Computed values

* monoclinic hafnia, P on the O site (PO), 3-coordinate O site, mean O–Hf bond length 2.08 Å, spin-only moments 0 μB (charge +7) and 1 μB (charge +6): DD-r²SCAN (remark: it has rearranged away from the named sites; one charge is never the lowest (negative U); an unsure charge correction; such values missed their lab check) emission linewidth at 0 K for electron capture by the +7 charge state 0.41 eV